Simulation summary

We ran rev-vdW-DF2 on the reaction Cu(CH3C(O)CHC(CH2)O)(acac)* → Cu(acac)* + CH3C(O)CHC(CH2)O* on Al/Cu-terminated η2-CuAl(001) (axes b < c < a) (acac: acetylacetonate) and found that its breaking Cu-O bond distance at the TS is 3.04 Å, its magnitude of the imaginary vibrational wavenumber at the saddle point, slab kept rigid is 27 1/cm, its net Bader charge on the adsorbate in the activated complex is -2.54 e and its ZPVE correction to the forward barrier height is -0.01 eV.
We ran rev-vdW-DF2 on the reaction Cu(dmap)2* → Cu(dmap)* + dmap* on Al-terminated θ-CuAl2(001) (dmap: 1-dimethylamino-2-propoxide) and found that its breaking Cu-O bond distance at the TS is 3.23 Å, its magnitude of the imaginary vibrational wavenumber at the saddle point, slab kept rigid is 31 1/cm and its net Bader charge on the adsorbate in the activated complex is -2.32 e.